When Al on Zr's site next to La on Zr's site in monoclinic ZrO2 (P21/c) (charge -1, spin 1/2, about C1 symmetry, nucleus: O with 3 Zr at 2.05 to 2.14 Å, 4.8 Å from the atom with the most spin) is calculated with DFT-HSE06 (remark: this charge is never the stable one), the oxygen-17 hyperfine interaction tensor eigenvalue closest to zero is -1.26 MHz, the intermediate-magnitude principal value of the ¹⁷O hyperfine tensor is -1.38 MHz, the oxygen-17 hyperfine interaction tensor eigenvalue farthest from zero is -10.2 MHz and the A_iso^core(¹⁷O) is 2.29 MHz.
We ran DFT-HSE06 on a nearest-neighbor Sn(Hf)–Cu(i) pair in baddeleyite-type hafnia (charge +2, spin 1/2, about C1 symmetry, nucleus: O with 1 Cu at 1.93 Å, 2 Hf at 2.14 to 2.22 Å and 1 Sn at 2.15 Å, 1.93 Å from the atom with the most spin) and found that its oxygen-17 hyperfine interaction tensor eigenvalue closest to zero is -24.6 MHz, its intermediate-magnitude principal value of the ¹⁷O hyperfine tensor is -25.0 MHz, its oxygen-17 hyperfine interaction tensor eigenvalue farthest from zero is -71.5 MHz and its A_iso^core(¹⁷O) is 12.2 MHz.